Relaxed structures from a DFT study of N on O's site near the interface of amorphous Al2O3 on amorphous InGa3Zn2O8

They can include metastable forms and reference structures, such as a clean host or a free molecule. Learned potentials proposed many of the starting structures, and made any amorphous part.

A periodic cell (Al52Ga30In10NO157Zn20, charge +2, net moment 1 μB), relaxed in r2SCAN:
270
Lattice="11 0 0 0 11 0 0 0 25.3497" pbc="T T T"
Ga 8.361 3.911 0.234
O 7.866 9.393 0.21
O 0.274 9.914 0.282
In 2.509 3.922 0.449
Zn 7.56 0.34 0.722
Zn 3.592 0.689 0.692
O 5.593 7.212 0.681
Ga 9.581 9.103 0.922
Ga 5.539 5.25 0.959
Ga 3.449 7.365 0.992
O 8.953 5.476 1.139
O 5.791 3.205 1.216
O 3.684 5.489 1.158
In 10.987 6.204 1.241
O 1.523 7.74 1.181
O 8.98 2.831 1.615
O 2.986 2.302 1.677
Zn 10.924 2.878 1.699
O 3.29 10.102 1.719
O 0.357 0.997 1.772
Zn 1.437 9.713 1.9
O 8.977 10.566 2.135
O 6.264 0.362 2.187
O 0.799 4.471 2.309
O 9.864 7.806 2.314
Ga 6.037 2.106 2.628
Zn 8.298 6.415 2.747
O 6.014 5.53 2.79
O 3.942 7.833 2.775
O 7.257 8.013 3.09
Ga 10.278 0.392 3.163
Zn 8.686 3.691 3.272
Ga 5.626 7.3 3.342
Ga 3.859 9.873 3.438
Ga 2.816 2.022 3.456
In 7.284 10.026 3.469
O 0.368 9.842 3.596
O 4.64 2.558 3.866
Zn 4.773 4.59 3.882
O 0.946 6.729 3.85
Ga 10.703 8.08 3.949
O 7.278 2.471 3.951
O 2.875 0.354 4.125
Ga 1.261 4.829 4.062
O 10.008 1.876 4.29
O 8.731 5.259 4.295
Zn 2.791 7.148 4.296
O 5.418 9.784 4.407
O 1.747 2.958 4.582
O 3.108 5.224 4.668
O 8.655 10.703 4.929
O 2.946 8.916 5.03
Zn 1.601 10.349 5.1
Ga 8.313 1.547 5.22
O 5.168 7.235 5.167
Ga 5.48 2.471 5.56
O 5.904 4.277 5.611
O 10.054 8.025 5.638
Zn 10.708 2.942 5.847
O 0.527 4.728 5.816
Ga 4.607 8.866 5.962
O 6.65 1.174 6.116
In 7.825 4.999 6.191
Zn 4.824 5.859 6.398
O 8.762 2.882 6.529
In 2.458 3.902 6.493
Zn 10.754 6.354 6.592
O 4.04 2.451 6.743
In 9.125 9.599 6.679
O 0.607 10.341 6.701
O 4.516 10.463 7.001
O 7.097 9.196 7.229
Ga 6.297 10.837 7.36
O 0.969 2.513 7.461
O 9.207 5.724 7.491
O 1.349 7.071 7.481
O 6.334 5.994 7.648
Zn 1.59 0.656 7.673
O 3.655 5.099 7.752
O 4.24 8.058 7.767
Ga 0.886 8.778 7.754
O 8.877 0.289 8.069
O 10.132 8.85 8.424
Ga 4.431 1.948 8.462
In 8.028 2.232 8.507
Zn 2.927 6.752 8.65
O 6.104 1.174 8.7
In 6.205 7.826 8.748
Ga 3.87 9.784 8.677
O 3.122 0.774 8.904
Ga 5.439 4.835 8.938
O 2.053 9.51 8.935
Ga 0.347 2.745 9.197
O 7.109 3.991 9.157
Zn 8.737 5.154 9.248
O 9.661 3.248 9.652
O 4.452 3.317 9.688
O 5.474 9.675 9.658
O 0.224 0.916 9.76
Ga 9.516 7.891 9.847
Ga 9.581 10.942 9.773
O 4.881 6.328 9.935
O 7.81 7.246 9.94
O 1.518 3.95 9.985
Zn 1.87 0.065 10.324
O 10.108 6.234 10.345
Zn 6.29 0.225 10.537
O 8.184 1.009 10.542
O 2.225 7.014 10.628
Ga 3.058 3.343 10.877
O 9.774 9.449 10.914
In 0.84 5.557 11.141
O 2.979 9.928 11.346
O 2.423 1.792 11.644
In 9.206 2.521 11.686
Zn 7.926 6.3 11.727
Ga 4.454 6.436 11.712
Ga 2.256 8.39 11.891
O 5.323 1.063 12.013
O 3.482 4.747 12.042
O 8.436 4.463 12.2
O 6.128 6.822 12.423
Zn 3.648 0.307 12.506
O 0.185 3.169 12.551
O 10.182 0.721 12.654
Ga 0.897 1.426 12.817
Ga 9.864 9.161 12.762
O 3.59 7.583 12.935
O 8.542 7.84 12.924
O 0.66 8.413 12.954
O 0.404 5.734 13.175
Ga 6.205 1.839 13.362
Ga 6.785 8.211 13.511
O 2.014 0.181 13.593
O 8.045 2.051 13.556
O 6.092 3.666 13.613
Zn 4.292 4.218 13.658
Al 7.848 4.139 13.823
O 6.603 10.02 13.752
Al 0.043 4.217 13.946
Al 0.68 7.13 14.198
Ga 9.172 0.698 14.402
O 9.658 9.892 14.448
O 9.485 4.052 14.737
O 7.516 5.644 14.79
Al 3.801 7.575 14.764
O 4.255 5.735 14.945
O 0.494 1.833 14.964
O 5.538 1.348 15.074
O 2.128 6.846 15.099
O 5.813 7.643 15.093
O 3.426 9.339 15.12
Al 2.086 10.518 15.201
O 3.446 3.37 15.349
Al 6.398 10.782 15.299
O 1.149 4.215 15.359
O 10.39 7.241 15.375
N 10.28 1.816 15.569
Al 5.905 5.845 15.63
Al 2.644 5.22 15.697
Al 8.806 6.473 15.764
O 7.972 0.301 15.923
Al 1.897 2.58 15.897
Al 9.999 8.968 15.985
O 0.709 9.727 16.049
O 2.57 0.965 16.106
Al 4.9 2.658 16.158
O 8.328 8.177 16.155
O 5.831 4.156 16.441
Al 9.584 3.48 16.477
O 5.751 9.77 16.551
Al 6.665 8.228 16.789
Al 4.1 9.313 16.797
O 7.998 2.815 17.034
O 8.958 5.146 16.987
O 4.06 7.586 16.961
O 6.697 6.375 17.219
Al 7.266 4.441 17.441
Al 7.955 1.115 17.505
O 2.584 5.284 17.464
O 4.433 1.993 17.694
O 1.646 2.636 17.709
O 2.935 10.155 17.684
Al 1.193 9.622 17.793
Al 2.83 0.984 17.962
O 10.381 3.428 18.118
Al 2.906 6.937 18.11
O 10.284 9.124 18.107
O 1.455 7.928 18.188
O 6.577 0.547 18.398
O 9.464 0.809 18.402
Al 1.322 4.356 18.397
O 0.188 5.698 18.547
O 6.947 8.534 18.52
O 1.01 0.264 18.556
Al 0.004 1.806 18.568
Al 9.524 5.064 18.971
Al 7.328 6.84 18.993
Al 10.836 7.42 18.953
O 7.574 4.787 19.138
O 9.083 6.862 19.088
Al 5.243 1.539 19.254
Al 9.559 10.267 19.34
Al 6.446 9.985 19.547
O 4.732 9.347 19.577
O 3.476 0.944 19.685
O 3.53 6.754 19.725
O 1.998 4.256 20.077
O 6.027 6.435 20.13
O 0.582 1.94 20.237
O 6.069 2.886 20.165
O 8.094 10.196 20.246
Al 1.105 0.177 20.48
Al 6.213 4.683 20.577
Al 4.959 7.837 20.578
O 2.182 9.746 20.576
O 5.749 0.437 20.678
O 9.892 4.683 20.669
O 0.285 7.478 20.663
Al 3.872 10.462 20.696
O 10.563 10.348 20.752
Al 3.046 5.509 20.855
Al 1.411 3.043 21.278
O 4.456 4.586 21.4
O 6.364 8.74 21.369
Al 6.668 1.781 21.528
Al 1.806 8.167 21.536
Al 0.141 5.824 21.566
O 3.69 8.207 21.848
O 1.899 6.269 21.944
Al 7.73 9.639 21.897
O 8.349 2.36 21.967
O 7.277 4.883 22.047
Al 8.954 4.21 22.146
O 1.103 0.445 22.263
O 2.783 2.456 22.269
O 0.518 4.01 22.406
O 3.98 10.921 22.504
Al 10.723 10.213 22.592
Al 4.222 3.395 22.695
O 9.199 9.078 22.709
O 7.196 0.152 22.844
O 9.851 6.036 22.763
O 5.708 2.457 22.869
O 0.91 8.857 23.027
Al 2.568 0.834 23.068
O 5.091 6.412 23.358
Al 8.564 1.432 23.49
Al 6.658 5.779 23.454
Al 9.331 7.489 23.545
Al 4.285 7.919 23.467
Al 5.458 10.836 23.528
O 10.042 0.503 23.875
O 9.326 3.737 23.937
O 7.651 7.145 24.011
Al 0.091 3.976 24.086
O 5.501 9.145 24.056
O 4.106 3.505 24.448
O 2.967 8.044 24.622
O 2.148 0.557 24.714
Al 5.756 2.605 24.794
O 6.696 4.606 24.837
Al 1.135 8.414 24.782
O 5.171 0.87 24.919
O 7.582 1.94 24.885
O 0.969 5.188 24.994
O 10.348 7.72 24.979
O 0.567 2.61 25.095
Al 6.657 8.222 25.053
Al 0.446 0.768 25.253

A periodic cell (Al52Ga30In10NO157Zn20, charge +1, net moment 2 μB), relaxed in r2SCAN:
270
Lattice="11 0 0 0 11 0 0 0 25.3497" pbc="T T T"
Ga 8.364 3.912 0.23
O 7.876 9.395 0.223
O 0.289 9.923 0.285
In 2.515 3.915 0.443
Zn 7.585 0.349 0.714
Zn 3.619 0.684 0.687
O 5.608 7.208 0.719
Ga 9.593 9.102 0.927
Ga 5.543 5.244 0.954
Ga 3.446 7.356 0.996
O 8.961 5.467 1.15
O 5.804 3.201 1.206
O 3.688 5.483 1.159
O 1.523 7.742 1.193
In 10.993 6.204 1.253
O 8.976 2.821 1.61
O 3.005 2.298 1.671
Zn 10.918 2.878 1.699
O 3.306 10.104 1.72
O 0.376 1.001 1.771
Zn 1.454 9.716 1.9
O 8.992 10.566 2.136
O 6.275 0.348 2.167
O 0.801 4.464 2.311
O 9.869 7.804 2.323
Ga 6.037 2.09 2.61
O 6.017 5.508 2.788
Zn 8.308 6.406 2.756
O 3.939 7.826 2.776
O 7.263 8 3.091
Ga 10.301 0.381 3.158
Zn 8.675 3.674 3.271
Ga 5.629 7.283 3.318
Ga 2.821 2.003 3.447
Ga 3.864 9.857 3.441
In 7.292 10.014 3.458
O 0.386 9.833 3.597
O 0.956 6.715 3.85
O 7.277 2.436 3.94
O 4.647 2.533 3.855
Zn 4.778 4.567 3.883
Ga 10.72 8.072 3.952
O 2.874 0.337 4.123
Ga 1.272 4.811 4.063
O 10.011 1.853 4.282
O 8.725 5.239 4.295
Zn 2.801 7.13 4.304
O 5.428 9.772 4.399
O 1.754 2.941 4.568
O 3.115 5.205 4.663
O 8.658 10.671 4.931
O 2.959 8.901 5.033
O 5.174 7.213 5.148
Zn 1.615 10.335 5.117
Ga 8.317 1.515 5.207
Ga 5.49 2.438 5.549
O 5.906 4.246 5.603
O 10.065 7.996 5.636
Zn 10.705 2.917 5.843
O 0.53 4.7 5.81
Ga 4.628 8.839 5.959
O 6.662 1.147 6.124
In 7.817 4.986 6.194
Zn 4.816 5.839 6.383
O 8.759 2.863 6.496
In 2.452 3.853 6.5
Zn 10.761 6.32 6.592
O 4.041 2.407 6.717
In 9.127 9.555 6.683
O 0.594 10.284 6.699
O 4.538 10.428 6.997
O 7.096 9.144 7.215
O 0.957 2.461 7.423
Ga 6.319 10.795 7.37
O 9.2 5.728 7.479
O 1.361 7.024 7.479
O 6.33 5.974 7.627
Zn 1.529 0.606 7.71
O 3.663 5.056 7.728
O 4.238 8.02 7.76
Ga 0.882 8.725 7.757
O 8.848 0.238 8.067
Ga 4.426 1.887 8.429
O 10.132 8.809 8.436
In 8.02 2.204 8.457
O 6.106 1.138 8.694
Zn 2.925 6.686 8.665
Ga 3.869 9.744 8.666
In 6.196 7.786 8.756
O 3.121 0.711 8.88
Ga 5.446 4.794 8.915
O 2.052 9.444 8.939
O 7.124 3.972 9.114
Ga 0.365 2.722 9.185
Zn 8.771 5.136 9.242
O 9.65 3.218 9.521
O 5.481 9.654 9.648
O 0.236 0.86 9.692
O 4.492 3.257 9.654
O 1.612 3.924 9.827
Ga 9.567 10.931 9.78
O 4.872 6.274 9.914
O 7.817 7.2 9.934
Ga 9.529 7.846 9.864
Zn 1.878 0.004 10.323
O 10.17 6.209 10.331
Zn 6.27 0.225 10.546
O 8.175 1.002 10.534
O 2.286 6.875 10.707
Ga 3.081 3.298 10.814
O 9.752 9.43 10.931
In 0.81 5.369 11.2
O 2.977 9.823 11.331
O 2.42 1.733 11.544
In 9.134 2.615 11.598
Zn 7.72 6.281 11.715
Ga 4.274 6.418 11.666
Ga 2.185 8.326 11.918
O 5.264 1.044 12.017
O 3.478 4.66 12.024
O 0.013 3.483 12.079
O 8.226 4.471 12.159
O 5.961 6.906 12.366
Zn 3.619 0.201 12.518
O 10.217 0.985 12.652
Ga 0.986 1.499 12.75
Ga 9.796 9.022 12.755
O 8.415 7.803 12.924
O 0.58 8.279 12.938
O 3.456 7.506 13.022
O 0.696 5.593 13.319
Ga 6.129 1.868 13.36
O 1.908 0.033 13.503
O 7.979 2.079 13.536
Ga 6.657 8.247 13.474
O 5.996 3.68 13.687
Zn 4.175 4.258 13.723
O 6.52 10.048 13.747
Al 0.124 4.021 13.818
Al 7.82 4.081 13.83
O 1.178 2.64 14.16
Al 0.708 7.05 14.249
Ga 9.27 0.823 14.347
O 9.656 9.968 14.324
O 9.536 3.949 14.621
O 7.513 5.607 14.789
Al 3.745 7.554 14.834
O 4.204 5.743 15.039
O 5.484 1.381 15.087
O 5.783 7.639 15.086
O 3.368 9.344 15.125
Al 1.996 10.503 15.152
O 2.082 6.864 15.286
O 10.318 7.297 15.272
Al 6.419 10.848 15.289
O 3.329 3.476 15.485
Al 5.894 5.828 15.632
N 10.354 1.842 15.68
Al 8.75 6.549 15.731
Al 9.952 9.019 15.845
O 8.022 0.362 15.863
Al 1.728 2.626 15.855
O 0.851 4.308 15.899
Al 2.552 5.217 15.867
O 0.634 9.726 16.046
O 2.297 0.98 16.069
O 8.295 8.271 16.098
Al 4.847 2.726 16.159
Al 9.91 3.708 16.43
O 5.868 4.154 16.485
O 5.737 9.829 16.523
Al 6.62 8.262 16.742
Al 4.078 9.384 16.773
O 8.2 2.904 16.932
O 9.058 5.249 16.926
O 4.103 7.664 17.014
O 6.765 6.414 17.163
Al 8.041 1.226 17.429
Al 7.396 4.447 17.364
O 4.382 1.973 17.647
O 2.662 5.336 17.612
O 2.913 10.221 17.662
O 1.646 2.622 17.776
Al 1.152 9.658 17.798
Al 2.756 1.039 17.952
O 10.421 3.51 18.206
Al 2.942 7.012 18.167
O 1.482 7.986 18.222
O 10.303 9.158 18.197
O 6.627 0.657 18.316
O 9.474 0.86 18.425
Al 1.302 4.392 18.388
O 6.936 8.58 18.465
O 0.989 0.28 18.603
Al 0.02 1.862 18.608
O 0.208 5.77 18.601
Al 7.344 6.884 18.942
Al 9.553 5.113 19.006
Al 10.845 7.484 18.988
O 7.624 4.808 19.08
O 9.086 6.908 19.114
Al 5.23 1.595 19.207
Al 6.467 10.1 19.399
Al 9.557 10.311 19.364
O 4.801 9.389 19.625
O 3.488 0.976 19.675
O 3.551 6.833 19.788
O 6.061 2.943 20.126
O 1.991 4.291 20.093
O 6.048 6.466 20.076
O 8.059 10.151 20.224
O 0.577 1.956 20.289
Al 1.091 0.196 20.51
Al 6.232 4.729 20.536
O 5.8 0.493 20.612
Al 5.002 7.87 20.628
O 2.192 9.78 20.593
O 9.898 4.723 20.702
O 0.293 7.523 20.702
Al 3.878 10.502 20.684
O 10.528 10.405 20.8
Al 3.048 5.541 20.855
Al 1.423 3.08 21.286
O 4.47 4.629 21.395
Al 6.667 1.838 21.487
Al 0.154 5.858 21.583
Al 1.827 8.193 21.554
O 6.362 8.636 21.558
O 3.697 8.25 21.882
Al 7.716 9.615 21.889
O 8.347 2.379 21.964
O 7.279 4.916 22.031
O 1.912 6.295 21.962
Al 8.956 4.242 22.159
O 1.119 0.444 22.297
O 2.796 2.479 22.27
O 0.536 4.038 22.424
O 4.019 10.961 22.486
Al 10.722 10.222 22.616
Al 4.233 3.431 22.682
O 9.196 9.089 22.721
O 7.2 0.144 22.838
O 5.721 2.492 22.846
O 9.863 6.059 22.787
O 0.915 8.871 23.047
Al 2.594 0.855 23.068
O 5.083 6.416 23.409
Al 8.547 1.408 23.466
Al 6.658 5.797 23.451
Al 4.297 7.937 23.486
Al 5.477 10.832 23.529
Al 9.326 7.506 23.56
O 10.039 0.511 23.886
O 9.331 3.769 23.941
O 7.656 7.143 24.045
Al 0.095 3.996 24.093
O 5.478 9.166 24.132
O 4.117 3.521 24.44
O 2.968 8.043 24.637
O 2.171 0.578 24.717
Al 5.768 2.62 24.774
O 6.701 4.605 24.826
Al 1.14 8.416 24.79
O 5.18 0.892 24.9
O 7.591 1.944 24.869
O 0.979 5.198 25.008
O 10.35 7.73 24.994
O 0.57 2.622 25.097
Al 6.658 8.225 25.077
Al 0.463 0.777 25.248

A periodic cell (Al52Ga30In10NO157Zn20, charge +3), relaxed in r2SCAN:
270
Lattice="11 0 0 0 11 0 0 0 25.3497" pbc="T T T"
Ga 8.361 3.908 0.232
O 7.866 9.403 0.209
O 0.274 9.92 0.277
In 2.509 3.926 0.454
Zn 7.552 0.347 0.723
Zn 3.599 0.703 0.697
O 5.593 7.21 0.673
Ga 9.581 9.111 0.919
Ga 5.539 5.245 0.96
Ga 3.454 7.364 0.983
O 8.957 5.472 1.139
O 5.792 3.208 1.217
O 3.686 5.491 1.162
In 10.991 6.21 1.246
O 1.528 7.745 1.181
O 8.987 2.83 1.611
O 2.986 2.309 1.685
Zn 10.928 2.883 1.692
O 3.293 10.117 1.724
O 0.368 1.003 1.768
Zn 1.444 9.715 1.888
O 8.977 10.574 2.137
O 6.261 0.37 2.195
O 0.803 4.471 2.311
O 9.861 7.812 2.312
Ga 6.037 2.115 2.633
Zn 8.297 6.426 2.733
O 6.019 5.527 2.788
O 3.95 7.838 2.763
Ga 10.283 0.406 3.149
O 7.257 8.022 3.072
Zn 8.686 3.716 3.251
Ga 5.631 7.299 3.325
Ga 3.874 9.886 3.434
Ga 2.812 2.026 3.462
In 7.29 10.03 3.466
O 0.363 9.846 3.58
O 0.93 6.726 3.844
O 7.286 2.497 3.939
O 4.636 2.569 3.87
Zn 4.774 4.601 3.888
Ga 10.697 8.086 3.945
O 2.894 0.363 4.146
Ga 1.251 4.828 4.063
O 10.014 1.873 4.292
O 8.734 5.276 4.289
Zn 2.782 7.144 4.254
O 5.426 9.786 4.412
O 1.745 2.957 4.6
O 3.101 5.229 4.668
O 8.636 10.715 4.947
O 2.949 8.901 5.009
Zn 1.596 10.32 5.057
Ga 8.31 1.567 5.201
O 5.195 7.224 5.154
Ga 5.443 2.477 5.57
O 5.888 4.274 5.632
O 10.096 8.072 5.654
Zn 10.717 2.937 5.841
O 0.519 4.733 5.821
Ga 4.605 8.844 5.938
O 6.64 1.199 6.106
In 7.827 5.001 6.175
Zn 4.832 5.875 6.408
O 8.762 2.894 6.521
In 2.455 3.942 6.496
Zn 10.758 6.37 6.589
In 9.136 9.627 6.693
O 0.712 10.385 6.722
O 3.994 2.42 6.756
O 4.501 10.448 6.979
O 7.119 9.226 7.26
Ga 6.276 10.845 7.308
Zn 1.816 0.745 7.46
O 0.985 2.512 7.47
O 9.198 5.758 7.479
O 1.356 7.077 7.474
O 6.351 5.988 7.655
O 4.271 8.036 7.739
Ga 0.918 8.797 7.734
O 3.664 5.104 7.761
O 8.963 0.323 8.079
O 10.166 8.873 8.424
Ga 4.447 1.945 8.479
In 8.034 2.227 8.487
Zn 2.927 6.763 8.649
O 6.112 1.152 8.685
In 6.222 7.825 8.745
Ga 3.896 9.751 8.657
O 3.141 0.743 8.882
Ga 5.456 4.841 8.939
O 2.107 9.41 8.966
Ga 0.359 2.708 9.205
O 7.119 3.98 9.179
Zn 8.745 5.143 9.219
O 9.669 3.244 9.64
O 4.468 3.322 9.686
O 5.454 9.643 9.687
Ga 9.523 7.896 9.822
Ga 9.59 10.945 9.798
O 4.887 6.331 9.936
O 0.203 0.959 9.963
O 1.503 3.952 9.993
O 7.813 7.274 9.954
Zn 1.841 10.974 10.207
O 10.078 6.232 10.356
Zn 6.289 0.198 10.522
O 8.166 0.992 10.542
O 2.215 7.002 10.637
Ga 3.064 3.374 10.855
O 9.788 9.438 10.921
In 0.821 5.565 11.126
O 2.898 9.946 11.393
O 2.459 1.804 11.587
In 9.185 2.514 11.652
Zn 7.969 6.296 11.725
Ga 4.484 6.437 11.715
Ga 2.256 8.369 11.899
O 5.31 1.038 11.995
O 3.488 4.758 12.039
O 8.482 4.452 12.242
O 6.158 6.802 12.434
Zn 3.615 0.333 12.478
Ga 0.9 1.381 12.603
O 0.186 3.116 12.586
O 10.155 0.718 12.658
Ga 9.874 9.138 12.763
O 3.613 7.584 12.931
O 8.559 7.824 12.947
O 0.665 8.405 12.98
O 0.331 5.73 13.171
Ga 6.163 1.821 13.347
O 8.002 2.03 13.526
Ga 6.799 8.211 13.506
O 1.972 0.283 13.609
O 6.075 3.651 13.614
Zn 4.279 4.212 13.65
Al 7.825 4.088 13.824
O 6.656 10.03 13.761
Al 0.017 4.207 13.921
Al 0.649 7.114 14.207
Ga 9.089 0.653 14.32
O 9.666 9.891 14.451
O 9.488 3.868 14.769
O 7.559 5.601 14.8
Al 3.791 7.562 14.76
O 4.261 5.728 14.936
O 5.526 1.342 15.074
O 2.115 6.803 15.068
O 5.831 7.632 15.085
O 3.399 9.337 15.096
O 0.378 1.722 15.209
Al 2.057 10.512 15.168
O 1.148 4.137 15.303
Al 6.398 10.786 15.305
O 3.455 3.369 15.371
O 10.376 7.234 15.403
N 10.185 1.881 15.532
Al 5.918 5.836 15.607
Al 2.65 5.194 15.678
Al 8.775 6.507 15.806
O 7.974 0.323 15.922
Al 1.922 2.586 15.939
Al 9.996 8.973 16.002
O 0.701 9.73 16.049
O 2.514 0.953 16.108
Al 4.913 2.656 16.168
O 8.316 8.209 16.164
O 5.825 4.162 16.443
O 5.734 9.767 16.536
Al 9.529 3.501 16.561
Al 6.649 8.232 16.792
Al 4.081 9.317 16.776
O 4.041 7.585 16.924
O 8.951 5.154 16.993
O 7.957 2.824 17.083
O 6.712 6.375 17.204
O 2.566 5.281 17.441
Al 7.937 1.115 17.522
Al 7.235 4.463 17.469
O 4.418 1.974 17.688
O 1.646 2.649 17.732
O 2.931 10.153 17.68
Al 1.192 9.624 17.796
Al 2.82 0.97 17.982
O 10.37 3.414 18.14
Al 2.902 6.935 18.094
O 10.286 9.129 18.102
O 1.451 7.924 18.174
O 6.562 0.535 18.395
O 9.475 0.809 18.376
Al 1.333 4.366 18.418
O 0.18 5.691 18.547
O 6.933 8.533 18.519
O 1.012 0.272 18.562
Al 0.006 1.81 18.614
Al 9.518 5.08 19.005
Al 7.329 6.853 19.014
Al 10.843 7.42 18.957
O 9.085 6.876 19.089
O 7.579 4.808 19.154
Al 5.235 1.534 19.26
Al 9.563 10.268 19.34
O 4.721 9.348 19.57
Al 6.439 9.976 19.567
O 3.469 0.941 19.695
O 3.528 6.749 19.708
O 2.005 4.262 20.087
O 6.018 6.436 20.13
O 6.068 2.888 20.156
O 8.097 10.212 20.238
O 0.589 1.942 20.265
Al 1.113 0.175 20.498
Al 6.203 4.685 20.594
Al 4.954 7.841 20.57
O 2.179 9.741 20.571
O 5.745 0.439 20.678
O 9.898 4.684 20.684
O 0.289 7.472 20.663
Al 3.87 10.454 20.705
O 10.564 10.357 20.752
Al 3.053 5.52 20.862
Al 1.424 3.051 21.295
O 6.374 8.757 21.333
O 4.456 4.587 21.403
Al 6.668 1.78 21.531
Al 1.805 8.17 21.542
Al 0.15 5.824 21.587
O 3.695 8.214 21.841
O 1.909 6.281 21.95
Al 7.736 9.652 21.895
O 8.349 2.367 21.961
O 7.275 4.89 22.051
Al 8.947 4.213 22.153
O 1.112 0.437 22.274
O 2.79 2.454 22.277
O 0.537 4.029 22.415
O 3.983 10.919 22.507
Al 10.722 10.216 22.6
Al 4.224 3.4 22.703
O 9.199 9.082 22.706
O 7.196 0.163 22.837
O 9.851 6.037 22.773
O 5.71 2.463 22.868
O 0.906 8.855 23.027
Al 2.576 0.833 23.078
O 5.09 6.415 23.343
Al 8.574 1.452 23.492
Al 6.657 5.785 23.46
Al 9.33 7.494 23.55
Al 4.286 7.923 23.464
Al 5.462 10.841 23.53
O 10.045 0.511 23.872
O 9.331 3.725 23.933
O 7.65 7.152 24.01
O 5.509 9.145 24.043
Al 0.095 3.984 24.091
O 4.109 3.51 24.454
O 2.969 8.05 24.617
O 2.156 0.559 24.722
Al 5.759 2.609 24.796
O 6.699 4.608 24.836
Al 1.134 8.415 24.781
O 5.177 0.873 24.921
O 7.583 1.947 24.885
O 0.969 5.196 25
O 10.347 7.725 24.982
O 0.576 2.615 25.091
Al 6.659 8.228 25.054
Al 0.452 0.773 25.251
